* tetragonal NaScTi2O6 (space group P4/mmm): DFT-PBEsol (remark: doubtful) electron effective mass 0.55 m_e
* trigonal ordered In0.5Al0.5N (space group P3m1): hybrid DFT (HSE06) calculated minimum direct band gap 1.963 eV [measured: In0.5Al0.5N (alloy, wurtzite, P63mc): optical gap 2.56 eV (film, sputtered on sapphire, degenerate n-type 10^20-10^21 cm-3, Burstein-Moss shifted)]
* trigonal ordered W0.75Mo0.25S1.75Se0.25 (space group P3m1): optB88-vdW (remark: doubtful: it includes the strain energy of another functional's geometry) formation energy -1.0 eV per atom
* hexagonal YSc (space group P-6m2), biaxial ε_∥ = -2.4%, (0001) plane: PET-MAD-S 1.6 (machine-learned potential) (remark: without LO-TO splitting) top zone-centre optical mode 160 cm⁻¹
* rhombohedral ordered Sc0.6Al0.4N (space group R-3m), (0001) plane strained biaxially by -4.5%, remaining dimensions unchanged: DFT-PBE strain-induced change in total energy 79.39 meV atom⁻¹, average in-plane stress (tensile positive) -30.30 GPa
* cubic MgMnFe4O8 (space group F-43m): PBE+U magnetic moment 1.1 μB per atom
* hexagonal TaWN2 (space group P-6): PET-OMat-S (machine-learned potential) formation energy -0.7 eV per atom
* hexagonal ordered NbGe0.5Sn0.5 (space group P-6m2): DFT (r2SCAN) formation energy 1.0 eV per atom
* VN (space group I4/mmm), on the lattice of CrN: DFT-PBE mean distance to the closest neighbouring atom 2.058 Å, mean bond length between the V site and its 6 nearest neighbours 2.068 Å
* Cd3ZnS4 (space group Cm), -2.4% uniaxial strain along [100]: MACE-MPA-0 (machine-learned potential) strain-induced change in total energy 2.263 meV atom⁻¹, tension-positive uniaxial stress -1.209 GPa
* cubic BaSrFeBiO6 (space group F-43m): DFT-PBEsol (remark: not the ground state) length of lattice vector a 8.179 Å, crystallographic density D_x 7.112 g/cm³, mean distance to the closest neighbouring atom 2.108 Å, shortest Sr–neighbor distance in the first coordination shell 2.897 Å, longest Sr bond length in the first coordination shell 2.897 Å
* NaLiC2 (space group C2/c), +1.5% biaxial strain in the (001) plane: PBE0@PBE calculated minimum direct band gap 5.541 eV